Relaxed structures from a DFT study of these cases:
- MoO2Cl2 adsorbed on a full inhibitor layer of hexanethiol (bound by HexSH → C6H13S* + ½ H2; 5.9 per nm²) on bare Mo(110)
- the reaction MoO2Cl2 → MoO2Cl2* (between the inhibitors) at a full inhibitor layer of hexanethiol (bound by HexSH → C6H13S* + ½ H2; 5.9 per nm²) on bare Mo(110)
- the reaction [C6H13S]* + MoO2Cl2 → Cl* + [C6H13S]MoO2Cl* at a full inhibitor layer of hexanethiol (bound by HexSH → C6H13S* + ½ H2; 5.9 per nm²) on bare Mo(110)
- MoO2Cl2 adsorbed on a full inhibitor layer of hexanethiol (bound by HexSH → C6H13S* + ½ H2; 5.9 per nm²), less one molecule per cell, on bare Mo(110)
- the reaction MoO2Cl2 → MoOCl2* + O* at a full inhibitor layer of hexanethiol (bound by HexSH → C6H13S* + ½ H2; 5.9 per nm²), less one molecule per cell, on bare Mo(110)
- the reaction MoO2Cl2 → MoO2Cl* + Cl* at a full inhibitor layer of hexanethiol (bound by HexSH → C6H13S* + ½ H2; 5.9 per nm²), less one molecule per cell, on bare Mo(110)
- the reaction MoO2Cl2 → MoO2Cl2* (between the inhibitors) at a full inhibitor layer of hexanethiol (bound by HexSH → C6H13S* + ½ H2; 5.9 per nm²), less one molecule per cell, on bare Mo(110)
- the reaction [C6H13S]* + MoO2Cl2 → Cl* + [C6H13S]MoO2Cl* at a full inhibitor layer of hexanethiol (bound by HexSH → C6H13S* + ½ H2; 5.9 per nm²), less one molecule per cell, on bare Mo(110)

They can include metastable forms and reference structures, such as a clean host or a free molecule. Learned potentials proposed many of the starting structures, and made any amorphous part.

A slab (C48Cl2H104Mo89O2S8), relaxed in r2SCAN+rVV10 with the first 44 atoms held:
253
Lattice="12.9631 0 0 -6.1003 11.8623 0 0 0 32.5" pbc="T T F"
Mo 6.482 0 6
Mo 9.15 0.539 6
Mo 11.819 1.078 6
Mo 1.525 1.618 6
Mo 4.194 2.157 6
Mo 6.863 2.696 6
Mo 9.532 3.235 6
Mo -0.762 3.774 6
Mo 1.906 4.314 6
Mo 4.575 4.853 6
Mo 7.244 5.392 6
Mo -3.05 5.931 6
Mo -0.381 6.47 6
Mo 2.288 7.01 6
Mo 4.957 7.549 6
Mo 7.625 8.088 6
Mo -2.669 8.627 6
Mo 0 9.166 6
Mo 2.669 9.706 6
Mo 5.338 10.245 6
Mo -4.957 10.784 6
Mo -2.288 11.323 6
Mo 0 0 8.223
Mo 2.669 0.539 8.223
Mo 5.338 1.078 8.223
Mo 8.007 1.618 8.223
Mo 10.676 2.157 8.223
Mo 0.381 2.696 8.223
Mo 3.05 3.235 8.223
Mo 5.719 3.774 8.223
Mo 8.388 4.314 8.223
Mo -1.906 4.853 8.223
Mo 0.763 5.392 8.223
Mo 3.431 5.931 8.223
Mo 6.1 6.47 8.223
Mo 8.769 7.01 8.223
Mo -1.525 7.549 8.223
Mo 1.144 8.088 8.223
Mo 3.813 8.627 8.223
Mo 6.482 9.166 8.223
Mo -3.813 9.706 8.223
Mo -1.144 10.245 8.223
Mo 1.525 10.784 8.223
Mo 4.194 11.323 8.223
Mo 9.131 0.514 10.437
Mo 1.544 1.612 10.416
Mo 4.244 2.168 10.436
Mo 6.882 2.696 10.448
Mo -0.756 3.785 10.382
Mo 1.915 4.325 10.444
Mo 4.564 4.876 10.448
Mo 7.298 5.383 10.42
Mo 2.287 6.992 10.434
Mo -2.281 11.332 10.389
Mo 11.792 1.045 10.461
Mo 9.553 3.251 10.487
Mo -3.048 5.949 10.483
Mo -0.413 6.479 10.479
Mo 4.947 7.558 10.452
Mo 7.599 8.115 10.453
Mo -2.684 8.613 10.501
Mo -0.017 9.156 10.452
Mo 2.653 9.723 10.475
Mo 5.332 10.246 10.489
Mo -4.994 10.759 10.517
Mo 0.389 11.86 10.461
Mo 2.731 0.57 12.499
Mo 0.369 2.684 12.512
Mo 3.708 8.583 12.544
Mo 8.027 1.667 12.578
Mo 10.631 2.086 12.598
Mo 5.835 3.876 12.566
Mo 8.429 4.393 12.639
Mo 0.84 5.376 12.627
Mo 6.04 6.441 12.555
Mo 1.118 8.068 12.599
Mo -1.164 10.291 12.57
Mo 0.028 0.001 12.695
Mo 5.328 1.122 12.706
Mo 3.137 3.255 12.672
Mo -1.711 4.72 12.699
Mo 8.634 7.157 12.662
Mo -1.521 7.508 12.711
Mo -3.813 9.826 12.713
Mo 1.484 10.748 12.71
Mo 3.44 5.89 12.779
Mo 4.111 11.368 12.774
Mo 6.398 9.061 12.919
O 3.692 1.648 13.989
O -4.468 11.624 13.993
S 9.824 5.816 14.273
Mo 1.666 1.884 14.444
S 6.613 2.506 14.398
S 4.866 7.349 14.428
S -0.284 8.973 14.357
S -1.09 2.988 14.544
S 2.03 4.394 14.594
S 8.135 8.686 14.597
Cl 5.721 10.868 14.621
S 2.566 11.571 14.733
H 8.099 5.301 15.799
H 10.035 2.174 15.88
C 9.184 5.272 15.922
H 2.022 9.516 15.902
H -4.279 10.621 15.9
H 11.47 1.159 16.037
H 9.495 4.232 16.015
H 3.751 9.851 15.973
C 6.069 1.99 16.095
H 4.983 2.106 16.098
C 11.116 2.191 16.053
H 5.396 5.698 16.058
C 5.478 6.788 16.108
H 6.539 7.048 16.098
H -1.55 8.058 16.145
C -0.674 8.71 16.148
C 2.762 10.302 16.071
H 6.32 0.93 16.174
C -4.386 9.572 16.18
C 2.536 4.843 16.312
H 3.463 5.402 16.257
H -3.407 9.173 16.448
H 0.169 8.142 16.547
H -1.767 10.532 16.551
H 0.459 5.315 16.656
H 2.72 3.877 16.787
H 1.553 6.676 16.845
Cl 1.736 1.461 16.885
C -0.912 9.975 16.947
H -0.046 10.636 16.855
H 7.864 2.741 16.973
H 6.534 3.889 16.961
C 1.445 5.604 17.042
H -3.64 7.146 16.953
H 6.618 9.822 17.003
C 6.784 2.834 17.131
C 9.626 6.106 17.104
H -2.244 6.1 17.189
H 3.667 7.312 17.15
C -1.457 2.877 17.348
H -1.685 3.947 17.307
C 4.75 7.385 17.294
H 4.973 8.452 17.348
C 7.577 9.388 17.3
C 2.589 10.972 17.426
H -0.379 2.779 17.492
H 7.405 8.323 17.496
H 1.602 11.444 17.489
H 3.312 11.788 17.515
H 7.912 5.459 18.227
H 9.671 2.38 18.347
H 2.248 9.043 18.302
H 10.899 1.14 18.447
H 4.384 1.82 18.4
C 8.992 5.565 18.383
C -1.124 9.572 18.404
H -4.702 11.113 18.389
C 10.746 2.225 18.499
H 4.579 3.55 18.531
C 1.521 5.31 18.534
H 4.929 5.634 18.538
H -1.932 8.827 18.45
C 6.444 2.468 18.571
H 9.365 4.554 18.574
C 5.134 6.709 18.611
H 3.828 9.712 18.627
C 2.769 9.973 18.564
C -4.899 10.054 18.584
H 1.229 4.264 18.69
H -0.228 9.041 18.747
H 6.778 1.443 18.779
H 6.218 6.797 18.767
C 4.965 2.595 18.913
H 2.566 5.374 18.865
H -3.943 9.606 18.878
H -0.356 6.258 19.025
H -2.352 11.208 19.122
H 7.028 3.117 19.239
H 1.055 7.249 19.341
C 0.674 6.221 19.406
C -1.433 10.681 19.402
H -0.636 11.434 19.387
H 8.755 7.415 19.454
H 6.134 10.412 19.47
C 9.229 6.437 19.608
H 3.329 7.275 19.647
H -2.661 6.635 19.728
C 7.078 9.913 19.734
H 8.834 0.67 19.771
C 4.411 7.283 19.826
H 0.346 2.537 19.86
C 11.147 2.687 19.897
H -1.758 3.784 19.934
H 4.683 8.336 19.949
H 6.831 8.853 19.882
C 2.29 10.434 19.935
H 1.207 10.598 19.908
H -0.485 1.021 20.083
H 2.693 1.745 20.277
C -0.502 2.077 20.377
C 4.715 2.509 20.411
H 4.056 11.573 20.397
C 2.967 11.7 20.441
H 2.78 3.491 20.451
H 10.355 2.402 20.599
H 7.656 5.453 20.686
H 2.457 9.624 20.658
H 5.16 1.583 20.788
C 3.239 2.553 20.773
H -2.362 9.322 20.77
C -1.566 10.077 20.799
H 5.25 3.325 20.913
H 0.181 4.789 20.916
C 0.669 5.767 20.859
C 8.679 5.8 20.88
H -5.053 11.526 20.883
H 4.407 5.499 21.028
H -0.649 9.522 21.024
C -5.353 10.484 21.041
H 9.263 4.904 21.116
C 4.711 6.548 21.124
H 1.704 5.601 21.183
H 5.794 6.539 21.291
H -4.439 9.948 21.316
H -1.031 6.965 21.471
H -2.704 11.695 21.695
C -0.012 6.747 21.8
H 0.529 7.697 21.829
C 8.641 0.189 21.86
H 7.561 0.354 21.91
C -0.325 2.179 21.887
H 3.086 2.46 21.851
H 8.068 7.637 21.854
H 5.685 10.934 21.937
C -1.84 11.067 21.919
C 8.677 6.754 22.067
H -0.985 11.726 22.082
H 9.131 1.097 22.218
H 0.635 1.769 22.207
H -0.375 3.216 22.231
H 2.931 7.178 22.196
C 6.606 10.397 22.181
H -3.276 7.101 22.3
C 4.016 7.183 22.322
H 11.849 1.627 22.404
H 4.324 8.225 22.442
H 6.337 9.356 22.382
H 2.784 11.243 22.555
H -0.063 6.361 22.821
H -2.038 10.55 22.861
H 8.273 6.278 22.962
H 7.004 10.822 23.104
H 4.247 6.656 23.249

A slab (C42ClH91Mo88S7), relaxed in r2SCAN+rVV10 with the first 44 atoms held:
229
Lattice="12.9631 0 0 -6.1003 11.8623 0 0 0 32.5" pbc="T T F"
Mo 6.482 0 6
Mo 9.15 0.539 6
Mo 11.819 1.078 6
Mo 1.525 1.618 6
Mo 4.194 2.157 6
Mo 6.863 2.696 6
Mo 9.532 3.235 6
Mo -0.762 3.774 6
Mo 1.906 4.314 6
Mo 4.575 4.853 6
Mo 7.244 5.392 6
Mo -3.05 5.931 6
Mo -0.381 6.47 6
Mo 2.288 7.01 6
Mo 4.957 7.549 6
Mo 7.625 8.088 6
Mo -2.669 8.627 6
Mo 0 9.166 6
Mo 2.669 9.706 6
Mo 5.338 10.245 6
Mo -4.957 10.784 6
Mo -2.288 11.323 6
Mo 0 0 8.223
Mo 2.669 0.539 8.223
Mo 5.338 1.078 8.223
Mo 8.007 1.618 8.223
Mo 10.676 2.157 8.223
Mo 0.381 2.696 8.223
Mo 3.05 3.235 8.223
Mo 5.719 3.774 8.223
Mo 8.388 4.314 8.223
Mo -1.906 4.853 8.223
Mo 0.763 5.392 8.223
Mo 3.431 5.931 8.223
Mo 6.1 6.47 8.223
Mo 8.769 7.01 8.223
Mo -1.525 7.549 8.223
Mo 1.144 8.088 8.223
Mo 3.813 8.627 8.223
Mo 6.482 9.166 8.223
Mo -3.813 9.706 8.223
Mo -1.144 10.245 8.223
Mo 1.525 10.784 8.223
Mo 4.194 11.323 8.223
Mo 1.534 1.624 10.434
Mo 4.221 2.147 10.417
Mo 6.858 2.713 10.44
Mo -0.729 3.765 10.437
Mo 1.923 4.323 10.448
Mo 4.566 4.878 10.444
Mo 7.281 5.391 10.433
Mo -0.409 6.486 10.425
Mo 2.308 6.985 10.418
Mo -0.012 9.169 10.432
Mo 5.343 10.237 10.438
Mo -2.314 11.342 10.395
Mo 6.505 0.003 10.514
Mo 9.138 0.524 10.476
Mo 11.822 1.077 10.487
Mo 9.543 3.219 10.492
Mo -3.042 5.924 10.465
Mo 4.967 7.552 10.461
Mo 7.616 8.097 10.452
Mo -2.693 8.627 10.487
Mo 2.657 9.723 10.456
Mo -4.995 10.763 10.494
Mo 3.052 3.207 12.547
Mo 3.765 8.585 12.547
Mo 0.068 0.117 12.599
Mo 2.644 0.555 12.577
Mo 5.227 1.005 12.612
Mo 10.739 2.233 12.592
Mo 5.759 3.779 12.591
Mo 8.376 4.31 12.642
Mo -1.868 4.875 12.64
Mo 0.751 5.407 12.575
Mo 6.101 6.426 12.564
Mo -1.474 7.572 12.641
Mo 1.157 8.042 12.555
Mo -3.789 9.745 12.584
Mo -1.199 10.279 12.61
Mo 4.195 11.286 12.646
Mo 0.367 2.697 12.666
Mo 8.778 7.054 12.737
Mo 1.476 10.687 12.74
Mo 8.007 1.695 12.779
Mo 3.452 5.915 12.796
Mo 6.425 9.123 12.916
S 2.071 4.452 14.336
S -0.003 9.125 14.343
S 8.801 0.092 14.379
S 6.229 2.265 14.372
S 9.579 5.459 14.403
S 4.862 7.389 14.375
S 8.146 8.615 14.633
Cl 5.872 11.017 14.584
H -3.976 10.876 15.014
C -3.994 9.972 15.639
H -2.96 9.652 15.783
H 10.672 1.608 16.115
H 7.138 4.207 16.063
C 9.13 0.11 16.185
C 6.094 2.375 16.21
C 2.208 4.443 16.178
H 5.418 4.389 16.195
C 9.263 5.594 16.212
H 2.315 6.589 16.228
C 5.177 7.22 16.2
C 0.257 9.117 16.184
H 8.225 5.929 16.272
H 6.253 7.039 16.27
H -2.683 7.475 16.277
H 1.333 8.949 16.286
H 0.174 11.254 16.303
H 3.248 4.168 16.374
H 3.688 11.119 16.366
H 5.119 1.956 16.474
H 9.07 2.241 16.452
H 1.562 3.634 16.531
H 4.643 6.322 16.517
H 5.245 9.323 16.546
H 6.88 1.74 16.622
C 6.266 3.827 16.599
H 9.341 4.589 16.634
H -0.268 8.235 16.56
C 9.749 1.406 16.67
H 0.763 5.934 16.704
H 2.076 11.784 16.679
C 1.844 5.778 16.797
H 7.194 10.436 16.754
H 1.969 0.471 16.915
C -2.791 6.585 16.908
H 3.689 8.596 16.907
C -4.708 10.261 16.948
C -0.171 10.391 16.883
H -1.262 10.468 16.899
H -1.789 6.161 17.035
C 4.772 8.442 16.99
H -1.513 3.641 17.283
H -4.647 9.398 17.618
C -4.122 11.498 17.627
H -3.067 11.323 17.877
C 6.415 4.088 18.093
H 8.555 7.363 18.069
C 10.017 1.302 18.172
H -0.515 2.558 18.227
H 6.556 5.169 18.235
H 10.818 0.573 18.334
C -1.329 3.29 18.305
C 2.276 5.825 18.26
H 3.37 5.793 18.312
C -3.394 6.984 18.251
H -2.432 8.901 18.329
H 1.47 10.216 18.257
C 0.393 10.424 18.304
H 4.296 3.859 18.415
H 6.717 0.696 18.455
H 7.334 3.614 18.462
H 6.259 8.138 18.514
C 5.18 8.334 18.456
H 0.176 0.245 18.622
H 2.235 7.948 18.618
H 9.129 0.884 18.663
H -0.124 5.053 18.722
H 9.545 3.311 18.793
H 1.935 4.913 18.766
H 5.373 10.44 18.771
C 1.22 0.03 18.886
H 1.816 2.098 18.933
C 10.387 2.609 18.857
C 5.231 3.628 18.937
H 9.44 6.097 18.884
H 0.7 7.155 18.888
H 4.688 7.47 18.92
H -0.039 9.603 18.888
H 5.245 2.538 19.047
C 1.782 7.039 19.031
C -2.595 8.043 18.995
C 0.196 11.736 19.048
H 5.227 0.098 19.151
C -0.901 4.452 19.19
H -1.598 7.654 19.239
C 4.859 9.594 19.243
H 3.785 9.814 19.167
H -1.745 5.112 19.4
C 1.808 1.234 19.609
H -4.915 11.04 19.579
H 2.859 1.035 19.853
H 10.533 2.414 19.927
H -4.309 8.83 20.011
H -0.52 4.095 20.151
H 5.169 5.37 20.186
C 5.204 4.281 20.314
C -3.289 8.518 20.265
H -2.455 10.518 20.269
H 1.901 11.38 20.287
C 0.867 11.722 20.416
H 7.476 1.964 20.492
C 2.087 6.943 20.52
H -0.011 1.783 20.649
H 3.082 4.037 20.647
H 3.16 6.767 20.658
C 5.261 9.526 20.709
H 6.144 4.071 20.836
H 6.337 9.323 20.775
C 1.037 1.571 20.878
H 1.583 6.059 20.928
H 2.181 9.07 20.92
C -2.559 9.666 20.947
H -3.395 7.676 20.958
H 5.421 11.668 20.989
C 6.969 1.214 21.107
H 0.381 10.975 21.053
C 4.024 3.827 21.159
H 0.592 8.36 21.188
H 4.76 8.676 21.187
H 5.951 1.568 21.283
H 4.059 2.75 21.343
C 1.666 8.182 21.294
H -1.554 9.366 21.253
H 1.45 2.442 21.391
C 4.933 10.81 21.459
H 3.857 11.001 21.456
H 1.055 0.73 21.577
H -3.088 10.012 21.838
H 7.479 1.173 22.071
H 3.997 4.332 22.126
H 1.886 8.091 22.359
H 5.26 10.769 22.5
